First-principles data

* In2SnTeO8 [Cmmm], at 4 GPa: hybrid DFT (HSE06) calculated smallest direct gap 2.752 eV
* Cu2CaGeTe4 [I-42m], -1.6% biaxial strain in the (100) plane: HSE03 calculated smallest direct gap 1.487 eV, energy relative to the unstrained cell 1.769 meV/atom, mean in-plane stress, positive in tension -0.578 GPa
* Cs2MgH4 [I4/mmm], -2.4% biaxial strain in the (100) plane: hybrid DFT (HSE06) calculated smallest direct gap 4.243 eV
* RbAgCaH4 [I4mm]: HISS+SOC calculated smallest direct gap 3.548 eV
* NaLiH2S2 [C2]: MS-PBEl calculated smallest direct gap 4.125 eV
* CsLiZnO2 [P3m1]: TPSS calculated smallest direct gap 2.129 eV
* As2SSe2 [R-3m], -3% biaxial strain in the (0001) plane: HSE06+D3(BJ) calculated smallest direct gap 0.863 eV, energy relative to the unstrained cell 19.79 meV/atom, mean in-plane stress, positive in tension -5.274 GPa
* Rb2SnMg2Te4 [C2/m]: HSEsol calculated smallest direct gap 1.848 eV, hole mass (harmonic mean over directions) 0.600 m_e
* Ga2B4As3Sb3 [P3m1], +2% biaxial strain in the (0001) plane, other dimensions held: hybrid DFT (HSE06) calculated smallest direct gap 0.714 eV, energy relative to the unstrained cell 10.89 meV/atom, mean in-plane stress, positive in tension 4.445 GPa
* γ-InSe [R3m], -1.6% uniaxial strain along [11-20]: r2SCAN+D4 calculated smallest direct gap 0.931 eV; vs measured: unstrained InSe (rhombohedral, R3m): smallest direct gap 1.35 eV
* Ge2SiN4 [Fd-3m], +2% biaxial strain in the (111) plane: hybrid DFT (HSE06) calculated smallest direct gap 2.732 eV
* Mg3Hg2SSe4 [R3m]: DFT (PBEsol) calculated smallest direct gap 0.167 eV
* K2AuCuTe2 [P-6m2]: PBE0-1/3 calculated smallest direct gap 1.566 eV
* CsYTeSe [R3m]: HSEsol calculated smallest direct gap 2.567 eV
* Ba2NCl [R-3m]: DD-RSH-CAM calculated smallest direct gap 2.593 eV
* AuSH [P-1]: HSE06+D3(BJ) calculated smallest direct gap 1.893 eV